{"formula": "KInSn2S6", "sg": "Cmcm, no. 63", "xc": "r2SCAN+rVV10", "density [g/cm³]": 3.51, "energy above competing phases [meV/atom]": 1, "cohesive energy [eV/atom]": 3.69, "observed": "KInSn2S6 (trigonal): density = 3.162 g/cm³ (100 K, calculated from X-ray cell)"}